[r2SCAN] LuTiGe (P4/nmm): plasma frequency = 2.85 eV, Fermi velocity vF (rms) = 3.90 ×10⁵ m/s, product of resistivity and mean free path = 25.2 ×10⁻¹⁶ Ω m², plasma frequency along the direction where it is lowest = 1.62 eV, maximum plasma frequency = 3.30 eV, ρ0λ along the best axis = 19.4 ×10⁻¹⁶ Ω m²